Formula & System & Functional & Remark & Result \\
\hline
initially adsorbate-free Mo(100) slab with Cl added at an areal density of 20.2 nm⁻² & recoil ejection of Cl from the surface, kick along the outward normal to the Cl atom, which has 1 Cl-Mo bond to the surface and lies 2.27 Å below the highest atom, 0.79 nm² cell at 0 K, one trajectory after a recoil of 5.484 eV & r2SCAN molecular dynamics & - & potential energy change at 9.64 fs 0.38 eV; potential energy change at 20.11 fs 0.62 eV; potential energy change at 30.98 fs 0.92 eV; potential energy change at 42.61 fs 1.50 eV; potential energy change at 53.04 fs 1.87 eV; potential energy change at 66.41 fs 2.29 eV \\
dimerized Si(100) (2×1) with a single Cl chemisorbed on every dimer atom & one impact of a neutral 75 eV Ar atom, incident along the normal, aimed at a point 0.1 Å from the highest Si atom, on a line that passes 0.75 Å from Cl 1.9 Å above the top and 0.10 Å from Si at the top, slab at 0 K, depths below the host's highest atom, negative above it & r2SCAN molecular dynamics & one trajectory, not a mean & potential energy change at 434 fs 27.69 eV; potential energy change at 518 fs 25.36 eV \\
initially bare Cu(111), then modified (added H: 27.3 per nm²) & recoil ejection of Cu from the surface, kick along the outward normal to the Cu atom, which has 9 Cu-Cu and 4 Cu-H bonds to the surface and lies 0.98 Å below the highest atom, 0.66 nm² cell at 0 K, one trajectory after a recoil of 6.027 eV & r2SCAN molecular dynamics & may be off, as the trajectory didn't conserve energy well & potential energy change at 13.58 fs 0.11 eV; potential energy change at 24.33 fs 0.41 eV; potential energy change at 37.48 fs 1.09 eV; potential energy change at 50.68 fs 2.01 eV; potential energy change at 66.08 fs 2.95 eV; potential energy change at 83.69 fs 3.64 eV \\
rearranged form of amorphous HfO2 with F, then modified (O replaced by 2 F: 3.3 per nm²) & recoil ejection of HfF from the surface, kick along the outward normal to the group HfF as a whole, which has 1 Hf-O and 5 Hf-F bonds to the surface and whose Hf lies 2.21 Å below the highest atom, 1.19 nm² cell at 0 K, one trajectory after a recoil of 15.31 eV & r2SCAN molecular dynamics & may be off, as the trajectory didn't conserve energy well; a learned potential made the glass & potential energy change at 140.55 fs 8.21 eV; potential energy change at 164.54 fs 8.37 eV; potential energy change at 188.53 fs 7.79 eV; potential energy change at 209.53 fs 8.48 eV; potential energy change at 236.53 fs 8.89 eV \\
uncovered TiN(100) substrate & one impact of a neutral 35 eV Ar atom, incident along the normal, aimed at a point 0.1 Å from the highest atom, which is N, on a line that passes 0.10 Å from N at the top and 0.10 Å from Ti 2.2 Å below the top, slab at 0 K, depths below the host's highest atom, negative above it & r2SCAN molecular dynamics & one trajectory, not a mean & potential energy change at 188 fs 12.66 eV; potential energy change at 229.8 fs 10.36 eV \\